Simulation summary

With LDA, we obtain for a (100) slab of ordered HgSe0.5Te0.5 (Pmn2_1, orthorhombic) (6.7 Å thick film) (remark: doubtful: it includes the strain energy of another functional's geometry) a γ_surf of 0.29 J m-2.

With vdW-DF-cx, we obtain for V_Ti (q = 0) (next to 1 Ir, 4 Rh and 9 Ti) in Ti4IrRh (P4/mmm, tetragonal) (24-atom supercell, elemental reference states) (remark: doubtful: it includes the strain energy of another functional's geometry) an E_form of 3.68 eV.

Calculations on the (100) surface of LaSc2Al2 (P4/mbm) (17.0 Å film) with HISS+SOC yield a WF of 4.02 eV.

Calculations on the (100) surface of BaYNO (Pca21) (3.6 Å film) with HISS yield an electron affinity of 1.23 eV.

With WC, we obtain for the (10-10) surface of Zr3Rh2AuAl3 (P-62m) (18.8 Å film) a WF of 3.54 eV.

With BEEF-vdW, we obtain for Sc5TiAs6 (C2/m) (remark: doubtful: it includes the strain energy of another functional's geometry) a formation enthalpy of -1.24 eV per atom.

Calculations on YFeF6 (Fm-3m) with PBEsol+DMFT yield a largest long-lived d-shell local moment in the paramagnetic state of 4.810 Bohr magnetons and an instantaneous d-shell moment (maximum over sites) of 4.828 Bohr magnetons.

Calculations on a neutral F interstitial in SrRuIrO6 (P312) (27-atom cell, from the pure elements) with r2SCAN (remark: doubtful) yield an E_form of -0.57 eV.